Calculated properties

Crystal & Space group & Functional & Magnetic moment [μB per atom] \\
\hline
wurtzite ZnSe & P63mc & DFT-LDA & 0.00 \\
monoclinic calcium hydroxide bromide & C2/m & r2SCAN+rVV10 & 0.00 \\